DFT results

[r2SCAN meta-GGA] In₄CuMg₅ in P4/mmm: K0 = 51 GPa
[r2SCAN meta-GGA] α-V₅As₃: K0 = 116 GPa
[r2SCAN meta-GGA] Y₃NS₃ in Pnma: K0 = 74 GPa
[r2SCAN meta-GGA] L12-ordered Au₃Ag: K0 = 140 GPa